Crystal; Symmetry; System; Theory; Remark; net spin magnetisation per cell [Bohr magnetons]; Maximum site-projected spin moment [Bohr magnetons]
ordered In0.25Ga0.75N; P3m1, no. 156; neutral gallium vacancy (site 2 of 3), 32 atoms per supercell; PBEsol; doubtful: the moment doesn't fit the electron count, so bands are partly filled on this k-mesh; 2.438; 0.472